Simulation summary

HSE06-D3(BJ) on r2SCAN+rVV10 geometries run on antiparallel bilayer of H-WTe2 on PtS2 in AbC BaB stacking, sites labeled bottom to top, uppercase for anions and lowercase for cations, strained to the same lattice parameter (remark: not checked against measurements; sensitive to the layer spacing, which this method didn't relax) finished: energy relative to AbC AcA stacking = 41.02 meV per unit cell
optB86b-vdW run on an antiparallel bilayer of H-WTe2 on SnS2 midway between AbC AcA and AbC BaB stacking, sites lettered from the bottom, anions in capitals, strained to a common lattice (remark: not checked against measurements; rough, as the gap is nearly or fully closed; sensitive to the choice of valence shells) finished: energy relative to AbC AcA stacking = 33.69 meV per unit cell, distance from the top atomic plane of the lower layer to the bottom atomic plane of the upper layer = 3.326 Å